First-principles data

* rhombohedral RbK2Cu3P2 (space group R-3m), uniaxial [11-20] strain of +2.25%: DFT (PBEsol) volume 23.2 Å³/atom
* BaSrCa4O6 (space group C2/m): DFT (PBEsol) volume 15.2 Å³/atom